Calculated properties

Q: What does the bands' velocities (r2SCAN, with PBEsol's spin-orbit correction) give for trigonal Sc3PtCu2 (P-3m1) (spin-orbit: if heavy)?
A: The r²SCAN intraband plasma frequency with spin-orbit coupling correction, if any is 3.98 eV.

Q: What does the bands' velocities (r2SCAN, with PBEsol's spin-orbit correction) give for tetragonal Hf2ZrGe2 (P4/mbm)?
A: The r²SCAN intraband plasma frequency with spin-orbit coupling correction, if any is 3.44 eV.

Q: What does the bands' velocities (r2SCAN, with PBEsol's spin-orbit correction) give for trigonal Si2Te3 (P-31m)?
A: The r²SCAN intraband plasma frequency with spin-orbit coupling correction, if any is 2.24 eV.

Q: What does the bands' velocities (r2SCAN, with PBEsol's spin-orbit correction) give for orthorhombic NaHf4N5 (Immm)?
A: The r²SCAN intraband plasma frequency with spin-orbit coupling correction, if any is 4.50 eV.

Task: estimate the the bands' velocities (r2SCAN, with PBEsol's spin-orbit correction) result for tetragonal Ca2ScPt7As3 (I-4m2).
Answer: r²SCAN intraband plasma frequency with spin-orbit coupling correction, if any 2.39 eV

Q: What does the bands' velocities (r2SCAN, with PBEsol's spin-orbit correction) give for Ba2Ga3Sn (P3m1) (spin-orbit: if heavy)?
A: The r²SCAN intraband plasma frequency with spin-orbit coupling correction, if any is 2.16 eV.

Task: estimate the the bands' velocities (r2SCAN, with PBEsol's spin-orbit correction) result for tetragonal W2Si (I4/mcm).
Answer: r²SCAN intraband plasma frequency with spin-orbit coupling correction, if any 5.41 eV

Task: estimate the the bands' velocities (r2SCAN, with PBEsol's spin-orbit correction) result for B27 HfB.
Answer: r²SCAN intraband plasma frequency with spin-orbit coupling correction, if any 4.81 eV

Task: estimate the the bands' velocities (r2SCAN, with PBEsol's spin-orbit correction) result for cubic Sc4GeTe3 (Pm-3m) (spin-orbit: if heavy).
Answer: r²SCAN intraband plasma frequency with spin-orbit coupling correction, if any 3.97 eV

Q: What does the bands' velocities (r2SCAN, with PBEsol's spin-orbit correction) give for Ta3SiC (Cmcm)?
A: The r²SCAN intraband plasma frequency with spin-orbit coupling correction, if any is 3.60 eV.

Task: estimate the the bands' velocities (r2SCAN, with PBEsol's spin-orbit correction) result for cubic TaW7 (Im-3m) (spin-orbit: if heavy).
Answer: r²SCAN intraband plasma frequency with spin-orbit coupling correction, if any 6.41 eV

Task: estimate the the bands' velocities (r2SCAN, with PBEsol's spin-orbit correction) result for YHf2N3 (P63/mmc) (spin-orbit: if heavy).
Answer: r²SCAN intraband plasma frequency with spin-orbit coupling correction, if any 4.76 eV